DFT results

Formula	Case	Method	Remark	Result
m-O2Zr	calcium replacing zirconium (CaZr), charge -1, spin 1/2, about C1 symmetry, nucleus: Zr with 7 O at 2.05 to 2.26 Å, 4.77 Å from the atom with the most spin	HSE	this charge is never the stable one; the isotropic part is numerically unsure by about 3 MHz; the isotropic part lacks core polarization	⁹¹Zr Fermi contact term A_iso -1.24 MHz
β-N4Si3	vacancy–boron defect pair (VN–BSi), 3-fold Si-coordinated N site, mean distance 1.73 Å, total magnetic moment 0 μB for q = +2 and 1 μB for q = +1	DD-r²SCAN + one-dimensional multiphonon theory with HSE06 coupling	one charge is never the lowest (negative U); from an extrapolated curve; other routes probably dominate; such values missed their lab check badly, and real capture can be far faster	σn (direct multiphonon, 300 K, q = +2) 3e-23 cm²